(010) TiW₂NbO₈ surface in Cmm2, No. 35, 3.4 Å film | DFT-HSE06 | DOS within ~0.2 eV of E_F: 0.214 states/eV per atom
B2 VRu in Pm3̄m, No. 221 | DFT (LDA) | DOS within ~0.4 eV of E_F: 1.695 states/eV per atom
Ti3Pt2NiGe3 in P3m1 | PET-OMat-S (machine-learned potential) | cell volume per atom: 17.0 Å3/atom
Ta₂W₂O₁₁ in R3̄m, No. 166, 2D sheet, 1 layer | r²SCAN+D3(BJ) | ΔE_f: -2.57 eV atom⁻¹
(100) Zn₂Ge₃O₈ surface in C2/m, No. 12, 9.6 Å film | DFT (LDA) | CBM depth below vacuum: 4.16 eV
WMo₂S₆ in Cm, No. 8, 2D sheet, 4 layers | rVV10 | CBM effective mass: 0.43 m_0
(010) Sc₆PtSe₅ surface in C2/m, No. 12, 17.2 Å film | DFT-r2SCAN | DOS within ~0.2 eV of E_F: 0.302 states/eV per atom
TbSeO₃Cl in Pnma, No. 62 | SevenNet-0 (machine-learned potential) | ΔE_f: -2.09 eV atom⁻¹
Sn₄Ge₃Si₅ in P3m1, No. 156, Al at the Si position (site 5 of 5), 1 in 15 | DFT-r2SCAN | lattice parameter a: 4.146 Å | lattice parameter c: 20.57 Å | doped-site bond distance d_avg, averaged over the 4 nearest neighbours: 2.517 Å | ΔV/V (per-atom volumes): 0.226 %
Si₅C in P2/m, No. 10, Ga at the Si position (site 3 of 5), 1 in 20 | DFT-r2SCAN | lattice parameter a: 6.318 Å | b-axis length: 3.547 Å | lattice parameter c: 8.855 Å | doped-site bond distance d_avg, averaged over the 4 nearest neighbours: 2.360 Å | ΔV/V (per-atom volumes): -0.032 %
Zr6PdIn in Pm-3, neutral Pd vacancy, 32-atom cell | PBEsol+DMFT | largest local d moment surviving at long times in the paramagnet: 0.020 μ_B | maximum short-time (τ = 0) d-shell moment: 0.840 μ_B
(001) NiPt surface in I4₁/amd, No. 141, 5.7 Å film | DFT-PBEsol | computed VBM–CBM gap: 0.00 eV; vs observed: bulk Pt0.5Ni0.5 (alloy, disordered fcc, Fm-3m): band gap = 0 eV (a metal, no gap)
Mg2Pd3Sn3 in P63/mcm, (10-11) surface, 10.9 Å film | DFT-r2SCAN | surface energy γ: 0.74 J/m^2
(101) GdFe₂B₂ surface in I4/mmm, No. 139, 10.0 Å film | HSEsol | DOS within ~0.2 eV of E_F: 0.252 states/eV per atom | near-E_F spin polarization: 22.84 % | largest local spin magnetic moment μ_spin: 7.107 μ_B
Hg₅SeTe₄ in I4̄, No. 82 | MS1 | computed VBM–CBM gap: 0.00 eV
PbBi₃Fe₃TiO₁₂ in P1, No. 1, neutral O vacancy (site 11 of 12), 40-atom cell, from the pure elements | DFT-PBEsol (remark: not the ground state) | formation energy: 3.03 eV
(101̄0) Hf₆ZnSn₂ surface in P6̄2m, No. 189, 6.6 Å film | DFT-r2SCAN | DOS within ~0.2 eV of E_F: 1.295 states/eV per atom
ScNiAl in P31m, No. 157, neutral Ni vacancy (9-fold site), 27-atom cell, from the pure elements | r²SCAN+rVV10 | formation energy: 1.51 eV
ScHfSn, (100)-oriented film, about 8 Å thick ({110} on the underlying tetragonal axes) | MS1 | computed VBM–CBM gap: 0.00 eV
(110) BaMgGe surface in P2₁3, No. 198, 5.1 Å film | DFT-HSE06 | CBM depth below vacuum: 1.93 eV
(100) Ti₃Ge surface in Cmcm, No. 63, 9.0 Å film | DFT-PBEsol | computed VBM–CBM gap: 0.00 eV
BaIr2As2 in I4/mmm, (100) surface, 8.1 Å film | DFT-r2SCAN | mean distance to the closest neighbouring atom: 2.617 Å | slab thickness between the outermost nuclei: 6.736 Å | separation of the closest pair of atoms: 2.367 Å
Au₈Ga₂Sb in P1̄, No. 2 | HISS | DOS within ~0.4 eV of E_F: 0.234 states/eV per atom
Ca₂SnO₄ in Imma, No. 74, Bi at the Sn position, 1 in 4 | DFT-r2SCAN | lattice parameter a: 6.580 Å | b-axis length: 6.694 Å | lattice parameter c: 9.529 Å | doped-site bond distance d_avg, averaged over the 6 nearest neighbours: 2.258 Å | ΔV/V (per-atom volumes): 2.459 %